When PuPO [Cmcm, orthorhombic] is calculated with DFT-r2SCAN, the Fermi-level density of states is 0.74 per eV per atom.

When Ba12Pt5As [C2/m] is calculated with r²SCAN+rVV10, the Fermi-level density of states is 0.68 per eV per atom.

When CaPdAs [I41md] is calculated with DFT-r2SCAN, the Fermi-level density of states is 0.32 per eV per atom.

We ran DFT-r2SCAN on Mn2PtAu6 [C2/m, monoclinic] and found that its Fermi-level density of states is 0.29 per eV per atom.

We ran DFT-r2SCAN on Ca3Pd4Ga2 [C2/m] and found that its Fermi-level density of states is 0.44 per eV per atom.

We ran DFT-r2SCAN on BaCa3Zn4 [P4/mmm] and found that its Fermi-level density of states is 0.69 per eV per atom.

When La3Ni2P2N3 [I4/mmm, tetragonal] is calculated with DFT-r2SCAN, the Fermi-level density of states is 0.35 per eV per atom.

We ran DFT-r2SCAN on YSc2Se3 [Immm, orthorhombic] and found that its Fermi-level density of states is 0.55 per eV per atom.

We ran DFT-r2SCAN on LiBeB14 [Imma, orthorhombic] and found that its Fermi-level density of states is 0.15 per eV per atom.

When CaPd4P2 [P42/mnm, tetragonal] is calculated with DFT-r2SCAN, the Fermi-level density of states is 0.53 per eV per atom.

When SrLa3P4 [P2/c, monoclinic] is calculated with r²SCAN+rVV10, the Fermi-level density of states is 0.81 per eV per atom.

When MgPtZn [Cmcm, orthorhombic] is calculated with DFT-r2SCAN, the Fermi-level density of states is 0.34 per eV per atom.